We ran r²SCAN+rVV10 on a surface Y atom (bonded to 5 O, and to O of the adsorbate; 1.5 Å below the adsorbate-free surface's top heavy atom) beside reacted acetylacetone (enol) (split into C5H7O2 (on Y) and H (on O)) on Y$_{2}$O$_{3}$(111) (bixbyite, hydroxylated, bridging OH: 3.1 nm⁻²) (areal coverage of 0.52 per square nanometer) (remark: other products may be lower) and found that its min. Y-O bond distance is 2.26 Å, its longest Y–O bond is 2.33 Å and its Y(surface)-O(adsorbate) bond distance is 2.51 Å.